Calculated properties

α-Al₂O₃, point defect As_Al, net spin 0 μB at charge -2 and 1 μB at charge -3 by HSE06 hybrid DFT (remark: one charge is never the lowest (negative U)) => triple acceptor level (2-/3-) above Ev 7.70 eV, triple acceptor level (2-/3-) below Ec 0.42 eV
GaN, Cd_Ga–Ca_Ga, net spin 0 μB at charge 0 and 1 μB at charge -1 by r2SCAN meta-GGA (remark: the spin is unsure; may be a broken-symmetry spin state; depends on the cell's size; this method missed its lab check) => acceptor level (0/1-) above Ev 0.15 eV, acceptor level (0/1-) below Ec 2.21 eV